Calculated properties

We ran DFT-r2SCAN on an O atom (of a hydroxyl; neighbours Zn at 1.98 Å (which has 4 O), In at 2.15 Å (5 O), In at 2.31 Å (4 O); H at 0.967 Å; 0.97 Å from the defect) at interstitial H (charge -1; as a hydroxyl; nearest metals Zn at 2.5 Å, In at 2.7 Å, In at 2.7 Å, Zn at 3.1 Å and In at 3.3 Å) in amorphous InGaZnO4 of low density (5.24 g/cm³) (remark: not checked against measurements; a learned potential made the glass; it may ionize in a larger cell; metals trap two of the electrons, and in HSE06 such forms are almost never as stable as charge +1; includes a lasting rearrangement of the glass; without the cell's charged background, about 0.2 eV higher per unit of positive charge; with the core hole its sign may differ) and found that its initial-state contribution to the O 1s binding energy shift from the average over O atoms in the defect-free film is 0.60 eV and its O 1s binding energy shift in the initial-state approximation, relative to the same atom without the defect is 0.79 eV.